DFT results

Formula  Symmetry  Functional  Result
tetragonal barium triselenide  P$\bar{4}$2$_1$m, no. 113  r2SCAN+rVV10  percent change of axes for 1 percent of volume (a) 0.29; percent change of axes for 1 percent of volume (c) 0.42
rhombohedral IrSr$_4$O$_6$  R$\bar{3}$c, no. 167  r²SCAN  percent change of axes for 1 percent of volume (a) 0.37; percent change of axes for 1 percent of volume (c) 0.25
RbVF4·2H2O  C2/c  r2SCAN+U  percent change of axes for 1 percent of volume (a) 0.08; percent change of axes for 1 percent of volume (b) 0.52; percent change of axes for 1 percent of volume (c) 0.39
trigonal Al$_2$YGe$_2$  P$\bar{3}$m1, no. 164  r²SCAN  percent change of axes for 1 percent of volume (a) 0.36; percent change of axes for 1 percent of volume (c) 0.28
Pt2Sn3  P63/mmc  r²SCAN  percent change of axes for 1 percent of volume (a) 0.34; percent change of axes for 1 percent of volume (c) 0.32
rhombohedral InCdSbS  R3m, no. 160  r2SCAN+rVV10  percent change of axes for 1 percent of volume (a) 0.34; percent change of axes for 1 percent of volume (c) 0.32
hexagonal dinickel germanide  P6$_3$/mmc, no. 194  r²SCAN  percent change of axes for 1 percent of volume (a) 0.28; percent change of axes for 1 percent of volume (c) 0.44
Pd2Al  Pnma  r²SCAN  percent change of axes for 1 percent of volume (a) 0.42; percent change of axes for 1 percent of volume (b) 0.24; percent change of axes for 1 percent of volume (c) 0.34